Computed values

[PBEsol] Ni3Cu3Sb2 [P-4m2, No. 115], silicon-for-antimony substitution (next to 4 Cu and 8 Ni), doped with 12.5% silicon: electronic DOS in a window of about ±0.4 eV centered on the Fermi energy = 0.538 states/eV per atom